Within HSE06, a Sb-for-Ge substitution (next to 1 Se) in Ge4SeTe3 (space group No. 26) (dopant: Sb, 6.25%) is found to have a computed maximum bandgap in the neighbourhood of the Fermi energy of 0.235 eV and a computed highest occupied to lowest unoccupied eigenvalue gap of 0.000 eV.
Zn2Au2Ni (space group No. 12) was studied in PBEsol, where its formation energy per atom equals -0.1 eV/atom.